{"compound": "Y₂CoPt", "space_group": "P4/mmm", "method": "r2SCAN", "magnetic moment [μB per atom]": 0.18}
{"compound": "ZrNb2VN4", "space_group": "P2/m", "system": "spins alternating (010) planes", "method": "HSE06", "magnetic moment [μB per atom]": 0.00}
{"compound": "UNiSb₂", "space_group": "P4/nmm", "method": "LDA", "remark": "not the ground state", "magnetic moment [μB per atom]": 0.39}
{"compound": "Co₄Ga", "space_group": "I4/m", "system": "(001)-plane biaxial strain: -3.6%, cell clamped out of plane", "method": "PBEsol", "magnetic moment [μB per atom]": 0.95}
{"compound": "Co₃CuMg₂", "space_group": "P3m1", "system": "external pressure of 4.5 GPa", "method": "PBEsol", "magnetic moment [μB per atom]": 0.70}
{"compound": "LaMnSi", "space_group": "P4/nmm", "method": "BLYP", "magnetic moment [μB per atom]": 0.59, "expt.": "saturation moment per atom 0.08 μB (PbFCl type)"}
{"compound": "Y₂Nb₃FeGe₄", "space_group": "C222", "system": "same cell size and shape as Y₂TaNb₃Ge₄", "method": "PBEsol", "magnetic moment [μB per atom]": 0.24}
{"compound": "PuSn₃", "space_group": "Pm3̄m", "method": "PBEsol+SOC", "remark": "not the ground state", "magnetic moment [μB per atom]": 1.19}
{"compound": "MnIrNiAl", "space_group": "Pmmm", "method": "HSE06", "remark": "doubtful: it relaxed to a cell whose proportions differ from the given one's by over 8%", "magnetic moment [μB per atom]": 1.25}
{"compound": "Pt₂NiZn", "space_group": "Pmmm", "system": "alternating spin-up and spin-down (100) planes", "method": "PBEsol", "magnetic moment [μB per atom]": 0.00}
{"compound": "MoVTe₄", "space_group": "P3̄m1", "method": "r2SCAN+rVV10", "magnetic moment [μB per atom]": 0.17}
{"compound": "C12H10CuN12", "space_group": "P-1", "system": "-0.75% biaxial strain in the (001) plane", "method": "PBE0-1/3", "magnetic moment [μB per atom]": 0.03}
{"compound": "FeCuSb₂O₆", "space_group": "R3", "system": "same cell size and shape as FeCuBi₂O₆", "method": "HLE17", "magnetic moment [μB per atom]": 0.50}
{"compound": "MnCoZn₂", "space_group": "I4/mmm", "system": "external pressure of 3 GPa", "method": "r2SCAN", "magnetic moment [μB per atom]": 1.24}
{"compound": "VNbGe2", "space_group": "P-6m2", "system": "at 5 GPa", "method": "LDA", "magnetic moment [μB per atom]": 0.38}
{"compound": "TiWMoCo₅", "space_group": "Amm2", "method": "r2SCAN", "magnetic moment [μB per atom]": 0.46}